Computed values

crystal; system; theory; remark; result
hydroxylated hexagonal La2O3(0001) (10.0 OH nm⁻²); "reaction O-Hf(NMe2)3* + H2O → O-Hf(NMe2)2(OH)* + HNMe2 (co-reactant's ligand exchange; following O-H* + Hf(NMe2)4 → O-Hf(NMe2)3* + HNMe2; the grafted Hf is bonded to one O and two OH of the surface), 1.20 nm² surface cell"; r2SCAN+rVV10; the saddle covers only a later part of the step; "H-N distance at the transition state (a bond that the reaction forms) 1.02 Å; Hf-O distance at the transition state (a bond that the reaction forms) 2.72 Å; O-H distance at the transition state (a bond that the reaction breaks) 2.06 Å; Hf-N distance at the transition state (a bond that the reaction breaks) 2.59 Å; lower bound on the transition state's imaginary frequency 40 cm-1"
bare TiN(100); "reaction EtSH → SEt* + H* (by S-H scission, with the H going to the surface's N; EtSH = ethanethiol), 1.16 nm² cell"; r2SCAN+rVV10; -; "H-N distance at the transition state (a bond that the reaction forms) 1.44 Å; S-H distance at the transition state (a bond that the reaction breaks) 1.55 Å; lower bound on the transition state's imaginary frequency 794 cm-1"
amorphous Si2N2O (1.7 NH2/nm², 3.4 OH/nm², 3.4 NH/nm²); "reaction PH2(tBu) → C4H10P* + H* (by P-H scission, with the H going to the surface's N or O, opening one of the surface's Si-N bonds; PH2(tBu) = (tert-butyl)phosphine), 1.18 nm² supercell"; r2SCAN+rVV10; "one patch of a glass that a learned potential made; the slab has a lower form"; "H-N distance at the transition state (a bond that the reaction forms) 1.66 Å; P-Si distance at the transition state (a bond that the reaction forms) 2.29 Å; P-H distance at the transition state (a bond that the reaction breaks) 1.47 Å; N-Si distance at the transition state (a bond that the reaction breaks) 2.97 Å; lower bound on the transition state's imaginary frequency 718 cm-1; zero-point correction to the transition-state energy (relative to the separated reactants) -0.01 eV"
m-HfO2(-111) surface with mixed hydroxylation, 2.3 bridging and 2.3 terminal OH per nm²; reaction O-H* + Sn(NMe2)4 → O-Sn(NMe2)3* + HNMe2 (first ligand exchange), 1.31 nm² surface cell; r2SCAN+rVV10; -; "H-N distance at the transition state (a bond that the reaction forms) 1.34 Å; Sn-O distance at the transition state (a bond that the reaction forms) 2.12 Å; O-H distance at the transition state (a bond that the reaction breaks) 1.18 Å; Sn-N distance at the transition state (a bond that the reaction breaks) 2.23 Å; lower bound on the transition state's imaginary frequency 670 cm-1"
β-Si3N4(0001) terminated with 6.0 NH2 and 6.0 NH groups per nm²; reaction N-H* + SiH3(NiPr2) → N-SiH3* + HNiPr2 (first ligand exchange), 1.50 nm² surface cell; r2SCAN+rVV10; -; "H-N distance at the transition state (a bond that the reaction forms) 1.23 Å; Si-N distance at the transition state (a bond that the reaction forms) 2.08 Å; N-H distance at the transition state (a bond that the reaction breaks) 1.37 Å; Si-N distance at the transition state (a bond that the reaction breaks) 1.90 Å; lower bound on the transition state's imaginary frequency 1139 cm-1"
wurtzite-type CoO(0001) surface with a bridging OH coverage of 5.7 nm⁻² (model of the native oxide of Co); reaction O-H* + Hf(NEtMe)4 → O-Hf(NEtMe)3* + HNEtMe (Hf(NEtMe)4 = tetrakis(ethylmethylamido)hafnium), 1.40 nm² supercell; r2SCAN+rVV10; -; "H-N distance at the transition state (a bond that the reaction forms) 1.57 Å; Hf-O distance at the transition state (a bond that the reaction forms) 2.19 Å; O-H distance at the transition state (a bond that the reaction breaks) 1.07 Å; Hf-N distance at the transition state (a bond that the reaction breaks) 2.25 Å; lower bound on the transition state's imaginary frequency 141 cm-1; zero-point correction to the transition-state energy (relative to the separated reactants) 0.03 eV"
amorphous SiO2 with 4.1 OH per nm²; reaction O-H* + Ti(NMe2)4 → O-Ti(NMe2)3* + HNMe2 (Ti(NMe2)4 = tetrakis(dimethylamido)titanium), 1.45 nm² cell; r2SCAN+rVV10; "an unconfirmed saddle; one patch of a glass that a learned potential made; the saddle may be that of another motion; the slab has a lower form"; "H-N distance at the transition state (a bond that the reaction forms) 1.05 Å; Ti-O distance at the transition state (a bond that the reaction forms) 2.54 Å; O-H distance at the transition state (a bond that the reaction breaks) 1.60 Å; Ti-N distance at the transition state (a bond that the reaction breaks) 2.16 Å; lower bound on the transition state's imaginary frequency 33 cm-1"
hydroxylated monoclinic-phase ZrO2 (-111), bridging OH site density 4.5 per nm²; "reaction O-Zr(NMe2)3* → O-Zr(NMe2)(NMeCH2)* + HNMe2 (hydrogen transfer between ligands; following O-H* + Zr(NMe2)4 → O-Zr(NMe2)3* + HNMe2; the grafted Zr is bonded to two O of the surface), 1.33 nm² surface cell"; r2SCAN+rVV10; -; "H-N distance at the transition state (a bond that the reaction forms) 1.36 Å; Zr-C distance at the transition state (a bond that the reaction forms) 2.37 Å; C-H distance at the transition state (a bond that the reaction breaks) 1.52 Å; Zr-N distance at the transition state (a bond that the reaction breaks) 2.28 Å; lower bound on the transition state's imaginary frequency 1391 cm-1"